According to rev-vdW-DF2//r2SCAN+rVV10, tricarbonyl(2,3-dimethylbutadiene)ruthenium adsorbed on amorphous Al₂O₃ surface with an OH density of 7.2 nm⁻² (1.11 nm² cell) (remark: not checked against measurements; one patch of a glass that a learned potential made; the slab has a lower form) has a molecular adsorption energy (negative if bound) of -0.85 eV.

At the HSE06-D3(BJ)//r2SCAN+rVV10 level, the reaction O-[C6H11]* + Ru(EtCp)2 → O-Ru(EtCp)* + [C6H11]EtCp (Ru(EtCp)2 = bis(ethylcyclopentadienyl)ruthenium) at a full inhibitor layer of 3-hexyne (bound by hexyne + H* → C6H11*; 3.0 per nm²), less one molecule per cell, on hydroxylated monoclinic ZrO2(-111), with 4.5 bridging OH per nm² (1.33 nm² cell) (remark: not checked against measurements; other bonds change too; the reference layer relaxed to a lower form) shows a reaction energy (from the separated reactants to the adsorbed products) of 1.95 eV.

According to r2SCAN-D4//rev-vdW-DF2, solid C12H32N4Si (SMILES CC(C)N[Si](NC(C)C)(NC(C)C)NC(C)C) (molecular crystal, space group C2, 1 formula unit per primitive cell) (remark: the same calculation in rev-vdW-DF2 missed its lab check on differences between like compounds) has a static sublimation energy (no vibrations) of 122.3 kJ/mol, a sublimation enthalpy at 298 K of 116.5 kJ/mol and a D4 dispersion part of the static sublimation energy of 71.3 kJ/mol.

According to HSE06, Y-doped t-ZrO₂ (P42/nmc, 12.5% cation substitution, 3.12% of O sites vacant for charge compensation, dopants filling successive cation planes normal to the polar-phase c axis) (stress-free, Zr28Y4O62 cell) (remark: not checked against measurements; the tetragonal cell is distorted, and is tetragonal only on average) has a shortest edge of the pseudocubic cell of 5.123 Å, a middle edge of the pseudocubic cell of 5.135 Å and a longest edge of the pseudocubic cell of 5.160 Å.